Computed values

Within r2SCAN, Y2Mo3Ge4 (Pnma) is found to have a density of 7.87 g/cc, a signed distance to the hull of all other phases (positive above) of -41 meV atom⁻¹, a cohesive energy of 5.09 eV per atom and a DOS at EF of 0.30 per eV per atom.

TiW2Re (F-43m) was studied in r2SCAN, where its density equals 16.22 g/cc, its signed distance to the hull of all other phases (positive above) equals 35 meV atom⁻¹, its cohesive energy equals 7.24 eV per atom and its DOS at EF equals 0.43 per eV per atom.